Calculated properties

| Crystal | Space group | System | Method | Remark | Result |
|---|---|---|---|---|---|
| (2×2)-O_hcp/Ru(0001) at θ_O = 0.25 | - | C atom (bonded to 3 H and C; one of 6 alike) of intact adsorbed 2,2,6,6-tetramethyl-3,5-heptanedione (enol), coverage 0.57 × 10¹⁴ cm⁻² | r2SCAN on r2SCAN+rVV10 geometries | - | atoms-in-molecules (AIM) charge on C in the ground state 0.02 e; net Bader charge of the core-ionized carbon atom, core-hole charge included -1.10 e; ΔN_Bader of the adsorbate (core-hole state minus ground state, overestimates charge transfer) 0.37; range of initial-state C 1s core-level shifts among like atoms (max − min) 0.66 eV |
| reaction AlCpCl* → Al(Cp)* + Cl* on Al/Ir-terminated IrAl(110) | - | - | harmonic transition-state theory on r2SCAN+rVV10//rev-vdW-DF2 | the same calculation in rev-vdW-DF2 missed its lab check on barriers; an adsorbate's ring lies on the surface, and has nearly left its metal | 200 °C forward rate constant, log10(k/s⁻¹) -0.9; 300 °C forward rate constant, log10(k/s⁻¹) 1.8; 400 °C forward rate constant, log10(k/s⁻¹) 3.7 |
| 4H-silicon carbide | P63mc | pair made of C-site O and C-site S, 4H polytype, charge +1, spin 1/2, on the hexagonal site of C and the hexagonal site of C, about C1 symmetry, nucleus: Si with 1 O at 1.87 Å, 2 C at 1.88 to 1.89 Å, 1 Si at 2.39 Å and 1 S at 2.48 Å, 3.1 Å from the atom with the most spin | HSE06 | probably depends on the cell's size; sensitive to the k-mesh; rough, as it's sensitive to the k-mesh; the isotropic part lacks core polarization | isotropic HFCC of ²⁹Si -34.0 MHz; ²⁹Si dipolar hyperfine coupling T (A∥ = a_iso + 2T) -5.37 MHz |
| monoclinic zirconia | P21/c | Zr-site Sr, charge -1, spin 1/2, about C1 symmetry, nucleus: Zr with 7 O at 2.05 to 2.25 Å, 3.14 Å from the atom with the most spin | PBEsol on HSE06 geometries | this charge is never the stable one; the isotropic part lacks core polarization | anisotropic component (A∥ − A_iso)/2 of the ⁹¹Zr hyperfine tensor 0.12 MHz |
| Ti(C6H6)2(NH3)* → Ti(C6H6)2* + NH3* on N/Ti-terminated TiN(100) | - | - | r2SCAN+rVV10//rev-vdW-DF2 | the same calculation in rev-vdW-DF2 missed its lab check | activation barrier relative to the adsorbed reactant 0.17 eV |
| (0001) face of β-Si3N4 bearing 6.0 NH2 and 6.0 NH per 100 Å² | - | reaction Ta-N-H* + TiCl4 → Ta-N-TiCl3* + HCl (next cycle's ligand exchange; following N-H* + TaCl5 → N-TaCl4* + HCl and then N-TaCl4* + NH3 → N-TaCl3(NH2)* + HCl and then N-TaCl3(NH2)* + NH3 → N-TaCl2(NH2)2* + HCl and then N-TaCl2(NH2)2* + NH3 → N-TaCl(NH2)3* + HCl and then N-TaCl(NH2)3* + NH3 → N-Ta(NH2)4* + HCl; the grafted Ta is bonded to one NH of the surface), 1.50 nm² supercell | transition-state theory on rev-vdW-DF2//r2SCAN+rVV10 | r2SCAN+rVV10 missed its lab check on barriers; a higher saddle may lie on the way; the products lie above the transition state; the saddle covers only a later part of the step | log10 of the rate constant of crossing the barrier in s⁻¹ from the start of the path at 100 °C -0.1; log10 of the rate constant of crossing the barrier in s⁻¹ from the start of the path at 200 °C 2.8; log10 of the rate constant of crossing the barrier in s⁻¹ from the start of the path at 300 °C 4.8; log10 of the rate constant of crossing the barrier in s⁻¹ from the start of the path at 400 °C 6.2 |
| amorphous In-Ga-Zn oxide (In:Ga:Zn = 2:1:1) | - | In atom (with a share of the trapped electrons; neighbours O at 2.10, 2.14, 2.23 and 2.36 Å; nearest metal In at 2.86 Å; 3.39 Å from the defect) at interstitial H (charge -1; as a hydroxyl; nearest metals Zn at 2.6 Å, Ga at 2.7 Å, In at 2.7 Å, In at 2.7 Å and Zn at 3.1 Å) | HSE06 ΔSCF on r2SCAN geometries | not checked against measurements; a learned potential made the glass; it may ionize in a larger cell; metals trap two of the electrons, and in HSE06 such forms are almost never as stable as charge +1; without the cell's charged background, about 0.2 eV higher per unit of positive charge | EB(In 3d) − ⟨EB(In 3d, defect-free film)⟩ -0.81 eV |
| 2×1-reconstructed clean Ge(001) | - | reaction SiCl4(g) → SiCl3* + Cl* (dissociative adsorption; the two halves go to neighbouring atoms of two dimers in one row) at whichever two nearby dimer atoms give the lowest path (bare Ge and bare Ge), 2.56 nm² surface cell | rev-vdW-DF2//r2SCAN+rVV10 | not checked against measurements | E_ads before reaction (negative = bound) -0.39 eV; E(product) − E(separated reactants) -1.32 eV; energy of the product at the best site found, relative to the separated reactants -1.49 eV |
| wurtzite zinc oxide | - | pair made of O-site N and H at an interstitial site, spin state with total moment 1 μB for defect charge +1 and 0 μB for defect charge 0, metastable form of the defect at charge 0 | r²SCAN | one charge would lose its carrier to a band | offset ΔQ of the potential energy curve minima for charge states +1 and 0 1.09 amu^½ Å; maximum displacement of any atom between the q = +1 and q = 0 geometries 0.10 Å |
| Zn4SeS3 | P-43m | Ar at an interstitial site, ordered alloy | HSE06 | the carriers may be the host's own; a lower state may be missing; the host's gap may be too narrow; this method missed its lab check | charge-state transition level (+2/0) referenced to the VBM 1.02 eV; charge-state transition level (+2/0) under the CBM 2.01 eV |
| fluorinated monoclinic HfO2(-111), with 18.3 F per nm² | - | C atom (bonded to 3 H and Al; one of 2 alike) of intact adsorbed AlMe3, coverage 0.76 per nm² | HSE06 ΔSCF on r2SCAN+rVV10 geometries | its lab check passed, but had no case like this; the surface is metastable, as it has a lower form; partly dissociated, with a bond stretched by over 18%; at best metastable, as a reacted form is lower; a bond of the surface opens | BE(C 1s) relative to E_vac of the surface prior to adsorption (single-line experimental calibration) 289.74 eV |
| ZB indium phosphide | - | In antisite on the P site, charge +1, spin 3/2, about Td symmetry, nucleus: P with 4 In at 2.54 to 2.56 Å, 4.24 Å from the atom with the most spin, mean of 12 alike | DD-PBE0 on HSE06 geometries | the isotropic part lacks core polarization | isotropic component of the phosphorus-31 hyperfine tensor 19.5 MHz; ³¹P anisotropic hyperfine coupling constant b (A∥ = a + 2b) 7.48 MHz |
| amorphous indium gallium zinc oxide with an atomic ratio of In:Ga:Zn = 1:4:1 | - | Ga atom (bonded to 4 O; 3.35 Å from the defect) at an O vacancy with one H 2.0 Å away (charge -1; as H on metal; the missing O was bonded to 1 In and 2 Ga; the metals nearest to the vacant site are Ga at 1.5 Å, In at 1.6 Å, Ga at 2.3 Å, Ga at 3.3 Å and Zn at 3.6 Å) | r²SCAN | such values missed their lab check; a learned potential made the glass; metals trap two of the electrons, and in HSE06 such forms are almost never as stable as charge +1; the sign means little, as η is near 1 | C_Q(⁷¹Ga) 14.3 MHz; EFG asymmetry parameter η 0.91 |
| anatase (titanium dioxide) | - | Ti-site Mn, charge +1, spin 2, about Cs symmetry, nucleus: Mn with 6 O at 1.84 to 1.94 Å, part of the defect and with the most spin | DD-PBE0 on HSE06 geometries | a lower, rearranged state exists; a state with opposed spins is lower; the ground state is unsure | net spin within the atom's Voronoi cell 2.765 electrons |
| Hf(NEtMe)4 adsorbed on hydroxylated rutile SnO2(110), with 4.7 terminal OH and 4.7 bridging OH per nm² | - | 0.58 intact molecules per nm² | r2SCAN+rVV10 | the gap nearly closes, so it's sensitive to the cell and method; at best metastable, as a reacted form is lower in r2SCAN+rVV10 | adsorbate charge state from Bader charge analysis (net charge, electron gain negative) 0.47 e; vacuum level shift upon adsorption -1.06 eV; absolute net spin population of the adsorbate from Hirshfeld analysis 0.44 μB |
| amorphous In-Ga-O with In:Ga = 1:1 | - | O atom (bonded to 2 In and 1 Ga; 3.88 Å from the defect) at interstitial H (charge +1; as a hydroxyl; nearest metals In at 2.5 Å, Ga at 2.7 Å, In at 2.7 Å, In at 2.8 Å and Ga at 2.9 Å) | r²SCAN | such values missed their lab check; a learned potential made the glass | C_Q(¹⁷O) 4.40 MHz; EFG asymmetry parameter η 0.63 |
| As on Ga's site with added H near the interface of Al2O3 on cation-terminated In0.5Ga0.5As(001) | - | 0.6 Å into the In0.5Ga0.5As from interface 1, the upper cation-terminated (001) face of In0.5Ga0.5As against Al2O3 | HISS | one site in one model; the passivant doesn't stay bonded at the defect; not checked against measurements | dissociation energy for release of a free H atom, defect charge q = +2 in both initial and final states 1.55 eV; dissociation energy for release of a free H atom, defect charge q = 0 in both initial and final states 2.04 eV; binding energy with respect to free atomic hydrogen (positive if favorable) for a Fermi level at the In0.5Ga0.5As valence band edge 2.07 eV |
| Hf0.75Zr0.25O2, tetragonal, S.G. P42/nmc, 3.12% of cation sites occupied by Si | - | stress-free, Hf23Zr8SiO64 SQS supercell, one configuration | PBEsol | not checked against measurements | shortest pseudocubic lattice parameter 5.044 Å; intermediate pseudocubic lattice parameter 5.044 Å; long-axis lattice parameter of the pseudocubic cell 5.167 Å |
| gaseous SiH2(CO) | - | name: carbonyldihydridosilicon | binary-encounter-Bethe (BEB) theory on Hartree-Fock orbitals with an ωB97M-V threshold | this method missed its lab check | peak value of the total electron ionisation cross-section Q_ion 6.87 Å² |
| corundum (alumina) | - | pair made of O-site C and Al-site Ga, charge 0, spin 1, about C1 symmetry, nucleus: Ga with 1 C at 1.90 Å and 5 O at 1.90 to 2.11 Å, part of the defect, 1.9 Å from the atom with the most spin | PBEsol on HSE06 geometries | the isotropic part lacks core polarization | isotropic hyperfine parameter a(⁶⁹Ga) -44.2 MHz; axial hyperfine coupling constant b of ⁶⁹Ga (with A∥ = a + 2b) 6.36 MHz |
| hydroxylated α-cristobalite SiO2(101) (single silanols, 4.9 OH/nm²) | - | reaction O-TiBr3* + H2O → O-TiBr2(OH)* + HBr (co-reactant's ligand exchange; following O-H* + TiBr4 → O-TiBr3* + HBr; the grafted Ti is bonded to one O of the surface), 1.63 nm² supercell | transition-state theory on r2SCAN+rVV10 | this method missed its lab check on barriers; the products lie above the transition state | log_10 k(400 °C) for barrier crossing by the adsorbed reactant (k in s⁻¹) 6.5 |
| deposition of one formula unit of solid NiAl3 from one Ni(CH2CHCH2)2(g) and 11 AlH(CH3)2(g), releasing 2 Al(CH2CHCH2)(CH3)2(g), 6 Al(CH3)3(g) and 11/2 H2(g) | - | - | CCSD(T) with measured sublimation enthalpies and rev-vdW-DF2's formation energy of the solid | - | reaction enthalpy at 298 K -6.95 eV |
| protonolysis reaction In(CH3)(NH2)2(g) + NH3(g) → In(NH2)3(g) + CH4(g) | - | - | ωB97X-D3(BJ) | - | activation entropy ΔS‡ at 298 K and 1 bar for the singlet pathway from isolated reactants -146.5 J/(mol K); ZPVE term in the enthalpy barrier for the singlet channel with respect to infinitely separated reactants -5.4 kJ/mol |
| thermal ALD process for NiAl with Ni(CH2CHCH2)2 as the first precursor and AlH(CH3)2 as the second reactant on Al-terminated NiAl(100) | - | doses: 10 Pa for 2 s then 100 Pa for 10 s, with 5 s purges | a mean-field microkinetic model on RPBE//rev-vdW-DF2 (worse than guessing on published processes) | this model missed its lab check; growth from the precursor alone may be false; the model has no sink for the precursor's carbon, so any that stays limits growth; saturation is unsure, as dense layers rebuild the surface; the cycles deposit an excess of the co-reactant's metal, with solid C favoured; the co-reactant alone keeps depositing its own metal | net growth per cycle (GPC) of Al at 200 °C 53 atoms/nm²; net growth per cycle (GPC) of Ni at 200 °C 0.00 atoms/nm²; net growth per cycle (GPC) of Al at 300 °C 160 atoms/nm²; net growth per cycle (GPC) of Ni at 300 °C 0.00 atoms/nm² |